Calculations on the sublimation 1/2 Zn2(C7H16NO)2(Et)2(s) → ZnC9H21NO(g) (C7H16NO has SMILES CN(C)CCC(C)(C)[O-]) (molecular crystal, space group P21/c, 2 formula units per primitive cell) with PBE0-D4//rev-vdW-DF2 (remark: the same calculation in rev-vdW-DF2 missed its lab check on differences between like compounds) yield a static sublimation energy without vibrational contributions of 142.2 kJ mol⁻¹ and an enthalpy of sublimation at 298 K of 138.3 kJ mol⁻¹. Calculations on solid Hf(thd)3(NO3) (molecular crystal, space group P-1, 2 formula units per primitive cell, an ordered model of a disordered crystal) with rev-vdW-DF2 (remark: this method missed its lab check on differences between like compounds; this functional's sublimation energies depend on the pseudopotentials) yield a static sublimation energy without vibrational contributions of 173.8 kJ mol⁻¹, a heat of sublimation at 298 K (approximated as static energy − 2RT) of 168.9 kJ mol⁻¹, an E_coh (relative to isolated molecules at the in-crystal geometry) of 185.9 kJ mol⁻¹ and a conformational energy change from the in-crystal to the relaxed gas-phase geometry of -12.1 kJ mol⁻¹. With r2SCAN-D4//rev-vdW-DF2, we obtain for solid C3H6Cl6Ge3 (SMILES [Cl][Ge]1([Cl])[CH2][Ge]([Cl])([Cl])[CH2][Ge]([Cl])([Cl])[CH2]1) (molecular crystal, space group P-1, 2 formula units per primitive cell, hypothetical packing copied from the Si analogue) (remark: the same calculation in rev-vdW-DF2 missed its lab check on differences between like compounds) a static sublimation energy without vibrational contributions of 101.8 kJ mol⁻¹, an enthalpy of sublimation at 298 K of 97.2 kJ mol⁻¹ and a change in D4 dispersion energy on sublimation (static, gas minus crystal) of 63.3 kJ mol⁻¹. Calculations on solid Ru(C5Me5)(C10H11) (C10H11 has SMILES [CH2-]C(C)=Cc1ccccc1) (molecular crystal, space group P21/c, 4 formula units per primitive cell) with PBE0-D4//rev-vdW-DF2 (remark: the same calculation in rev-vdW-DF2 missed its lab check on differences between like compounds) yield a static sublimation energy without vibrational contributions of 102.1 kJ mol⁻¹, a heat of sublimation at 298 K (approximated as static energy − 2RT) of 97.2 kJ mol⁻¹ and a change in D4 dispersion energy on sublimation (static, gas minus crystal) of 120.5 kJ mol⁻¹. Calculations on solid Al(acac)3 (molecular crystal, space group P21/c, 4 formula units per primitive cell) with r2SCAN-D4//rev-vdW-DF2 (remark: the same calculation in rev-vdW-DF2 missed its lab check on differences between like compounds) yield a static sublimation energy without vibrational contributions of 131.7 kJ mol⁻¹, an enthalpy of sublimation at 298 K of 126.6 kJ mol⁻¹ and a change in D4 dispersion energy on sublimation (static, gas minus crystal) of 79.8 kJ mol⁻¹. With rev-vdW-DF2, we obtain for solid Sc(C5H7O3)3 (C5H7O3 has SMILES COC(=O)C=C(C)[O-]) (molecular crystal, space group P-1, 2 formula units per primitive cell, hypothetical packing copied from the Al analogue) (remark: this method missed its lab check on differences between like compounds; this functional's sublimation energies depend on the pseudopotentials) a static sublimation energy without vibrational contributions of 136.8 kJ mol⁻¹, a heat of sublimation at 298 K (approximated as static energy − 2RT) of 131.9 kJ mol⁻¹, an E_coh (relative to isolated molecules at the in-crystal geometry) of 146.8 kJ mol⁻¹ and a conformational energy change from the in-crystal to the relaxed gas-phase geometry of -9.9 kJ mol⁻¹. Calculations on solid Rh2(C14H18)(CO)4 (C14H18 has SMILES CC1=C(C)C2=C(C)C(C)=C(C)C2=C1C) (molecular crystal, space group P21/c, 4 formula units per primitive cell) with r2SCAN-D4//rev-vdW-DF2 (remark: the same calculation in rev-vdW-DF2 missed its lab check on differences between like compounds) yield a static sublimation energy without vibrational contributions of 117.6 kJ mol⁻¹, a heat of sublimation at 298 K (approximated as static energy − 2RT) of 112.7 kJ mol⁻¹ and a change in D4 dispersion energy on sublimation (static, gas minus crystal) of 75.2 kJ mol⁻¹. Calculations on solid Ga2(NEt2)2(tBu)Cl3 (molecular crystal, space group P21/c, 4 formula units per primitive cell) with r2SCAN+rVV10//rev-vdW-DF2 (remark: the same calculation in rev-vdW-DF2 missed its lab check on differences between like compounds) yield a static sublimation energy without vibrational contributions of 132.7 kJ mol⁻¹ and a heat of sublimation at 298 K (approximated as static energy − 2RT) of 127.8 kJ mol⁻¹. Calculations on the sublimation Ga2(C2H7N2)2(Me)4(s) → Ga2(C2H7N2)2(Me)4(g) (C2H7N2 has SMILES CN(C)[NH-]) (molecular crystal, space group P-1, 1 formula unit per primitive cell) with rev-vdW-DF2 (remark: this method missed its lab check on differences between like compounds; this functional's sublimation energies depend on the pseudopotentials) yield a static sublimation energy without vibrational contributions of 99.9 kJ mol⁻¹, an enthalpy of sublimation at 298 K of 94.4 kJ mol⁻¹, an E_coh (relative to isolated molecules at the in-crystal geometry) of 104.1 kJ mol⁻¹ and a conformational energy change from the in-crystal to the relaxed gas-phase geometry of -4.2 kJ mol⁻¹. With r2SCAN+rVV10//rev-vdW-DF2, we obtain for solid Zn(C9H12N2)(acac)2 (C9H12N2 has SMILES c1cc(N2CCCC2)ccn1) (molecular crystal, space group Fdd2, 2 formula units per primitive cell) (remark: the same calculation in rev-vdW-DF2 missed its lab check on differences between like compounds) a static sublimation energy without vibrational contributions of 215.9 kJ mol⁻¹ and a heat of sublimation at 298 K (approximated as static energy − 2RT) of 210.9 kJ mol⁻¹. Calculations on the sublimation 1/2 Ta2I10(s) → TaI5(g) (molecular crystal, space group P-1, 1 formula unit per primitive cell, hypothetical packing copied from the Nb analogue) with r2SCAN-D4//rev-vdW-DF2 (remark: the same calculation in rev-vdW-DF2 missed its lab check on differences between like compounds) yield a static sublimation energy without vibrational contributions of 99.8 kJ mol⁻¹ and an enthalpy of sublimation at 298 K of 94.9 kJ mol⁻¹. Calculations on the sublimation Al2(NHtBu)2(NMe2)4(s) → Al2(NHtBu)2(NMe2)4(g) (molecular crystal, space group P21/c, 2 formula units per primitive cell) with r2SCAN-D4//rev-vdW-DF2 (remark: the same calculation in rev-vdW-DF2 missed its lab check on differences between like compounds) yield a static sublimation energy without vibrational contributions of 120.4 kJ mol⁻¹, a heat of sublimation at 298 K (approximated as static energy − 2RT) of 115.5 kJ mol⁻¹ and a change in D4 dispersion energy on sublimation (static, gas minus crystal) of 82.9 kJ mol⁻¹. With PBE0-D4//rev-vdW-DF2, we obtain for the sublimation of 1/4 mol of solid Ta₄F₂₀ to give 1 mol of gaseous TaF₅ (molecular crystal, space group C2/m, 1 formula unit per primitive cell) (remark: the same calculation in rev-vdW-DF2 missed its lab check on differences between like compounds) a static sublimation energy without vibrational contributions of 89.5 kJ mol⁻¹ and an enthalpy of sublimation at 298 K of 84.8 kJ mol⁻¹. Calculations on the sublimation Ga2(C8H14BO)2(Me)4(s) → Ga2(C8H14BO)2(Me)4(g) (C8H14BO has SMILES [O-]B1C2CCCC1CCC2) (molecular crystal, space group Ibam, 2 formula units per primitive cell) with r2SCAN-D4//rev-vdW-DF2 (remark: the same calculation in rev-vdW-DF2 missed its lab check on differences between like compounds) yield a static sublimation energy without vibrational contributions of 130.3 kJ mol⁻¹, a heat of sublimation at 298 K (approximated as static energy − 2RT) of 125.3 kJ mol⁻¹ and a change in D4 dispersion energy on sublimation (static, gas minus crystal) of 93.6 kJ mol⁻¹. With r2SCAN+rVV10//rev-vdW-DF2, we obtain for the sublimation 2 Cu(O2CtBu)(s) → Cu2C10H18O4(g) (chain structure, space group P-1, 10 formula units per primitive cell) (remark: the same calculation in rev-vdW-DF2 missed its lab check on differences between like compounds) a static sublimation energy without vibrational contributions of 173.8 kJ mol⁻¹ and a heat of sublimation at 298 K (approximated as static energy − 2RT) of 168.8 kJ mol⁻¹. Calculations on solid Mo(C9H14Si)(CO)3 (C9H14Si has SMILES C[Si](C)(C)c1ccccc1) (molecular crystal, space group P-1, 2 formula units per primitive cell) with r2SCAN-D4//rev-vdW-DF2 (remark: the same calculation in rev-vdW-DF2 missed its lab check on differences between like compounds) yield a static sublimation energy without vibrational contributions of 111.2 kJ mol⁻¹, a heat of sublimation at 298 K (approximated as static energy − 2RT) of 106.2 kJ mol⁻¹ and a change in D4 dispersion energy on sublimation (static, gas minus crystal) of 61.3 kJ mol⁻¹. With r2SCAN+rVV10//rev-vdW-DF2, we obtain for Gd(C₅H₅)₃ as a crystalline solid (molecules joined by long bonds, space group P21/c, 8 formula units per primitive cell, hypothetical packing copied from the Ho analogue) (remark: the same calculation in rev-vdW-DF2 missed its lab check on differences between like compounds) a static sublimation energy without vibrational contributions of 145.1 kJ mol⁻¹ and a heat of sublimation at 298 K (approximated as static energy − 2RT) of 140.2 kJ mol⁻¹. Calculations on the sublimation 1/2 In2(C7H8NO)2(Me)4(s) → InC9H14NO(g) (C7H8NO has SMILES CC([O-])c1ccccn1) (molecular crystal, space group P2/c, 2 formula units per primitive cell, hypothetical packing copied from the Ga analogue) with r2SCAN-D4//rev-vdW-DF2 (remark: the same calculation in rev-vdW-DF2 missed its lab check on differences between like compounds) yield a static sublimation energy without vibrational contributions of 147.6 kJ mol⁻¹ and a heat of sublimation at 298 K (approximated as static energy − 2RT) of 142.6 kJ mol⁻¹. With rev-vdW-DF2, we obtain for the sublimation of Ga₂Cl₄H₂ (molecular crystal, space group C2/c, 2 formula units per primitive cell) (remark: this method missed its lab check on differences between like compounds; this functional's sublimation energies depend on the pseudopotentials) a static sublimation energy without vibrational contributions of 81.0 kJ mol⁻¹, an enthalpy of sublimation at 298 K of 75.9 kJ mol⁻¹, an E_coh (relative to isolated molecules at the in-crystal geometry) of 85.7 kJ mol⁻¹ and a conformational energy change from the in-crystal to the relaxed gas-phase geometry of -4.7 kJ mol⁻¹. With r2SCAN+rVV10//rev-vdW-DF2, we obtain for solid Ga(C6H15Sb)(tBu)3 (C6H15Sb has SMILES C[CH2][Sb]([CH2]C)[CH2]C) (molecular crystal, space group P21/c, 4 formula units per primitive cell) (remark: the same calculation in rev-vdW-DF2 missed its lab check on differences between like compounds) a static sublimation energy without vibrational contributions of 131.8 kJ mol⁻¹ and a heat of sublimation at 298 K (approximated as static energy − 2RT) of 126.9 kJ mol⁻¹. Calculations on the sublimation Ga2(OtBu)6(s) → Ga2(OtBu)6(g) (molecular crystal, space group P-1, 1 formula unit per primitive cell, hypothetical packing copied from the In analogue, an ordered model of a disordered crystal) with r2SCAN-D4//rev-vdW-DF2 (remark: the same calculation in rev-vdW-DF2 missed its lab check on differences between like compounds) yield a static sublimation energy without vibrational contributions of 123.8 kJ mol⁻¹, an enthalpy of sublimation at 298 K of 120.5 kJ mol⁻¹ and a change in D4 dispersion energy on sublimation (static, gas minus crystal) of 95.1 kJ mol⁻¹. With r2SCAN+rVV10//rev-vdW-DF2, we obtain for the sublimation Al2(C6H9F3NO)2(Me)4(s) → Al2(C6H9F3NO)2(Me)4(g) (C6H9F3NO has SMILES CC(C)(C)N=C([O-])C(F)(F)F) (molecular crystal, space group P21/c, 2 formula units per primitive cell, an ordered model of a disordered crystal) (remark: the same calculation in rev-vdW-DF2 missed its lab check on differences between like compounds) a static sublimation energy without vibrational contributions of 134.5 kJ mol⁻¹ and a heat of sublimation at 298 K (approximated as static energy − 2RT) of 129.5 kJ mol⁻¹. With rev-vdW-DF2, we obtain for solid In(CH2tBu)(acac)(Me) (CH2tBu has SMILES CC(C)(C)[CH2-]) (molecular crystal, space group P21/c, 4 formula units per primitive cell) (remark: this method missed its lab check on differences between like compounds; this functional's sublimation energies depend on the pseudopotentials) a static sublimation energy without vibrational contributions of 109.0 kJ mol⁻¹, an enthalpy of sublimation at 298 K of 103.5 kJ mol⁻¹, an E_coh (relative to isolated molecules at the in-crystal geometry) of 126.0 kJ mol⁻¹ and a conformational energy change from the in-crystal to the relaxed gas-phase geometry of -17.0 kJ mol⁻¹. Calculations on solid Ba(C13H22N)2 (C13H22N has SMILES Cc1c(C)c(CCN(C)C)[c-](C)c1C) (molecular crystal, space group R-3c, 6 formula units per primitive cell) with rev-vdW-DF2 (remark: this method missed its lab check on differences between like compounds; this functional's sublimation energies depend on the pseudopotentials) yield a static sublimation energy without vibrational contributions of 161.6 kJ mol⁻¹, a heat of sublimation at 298 K (approximated as static energy − 2RT) of 156.7 kJ mol⁻¹, an E_coh (relative to isolated molecules at the in-crystal geometry) of 166.1 kJ mol⁻¹ and a conformational energy change from the in-crystal to the relaxed gas-phase geometry of -4.5 kJ mol⁻¹.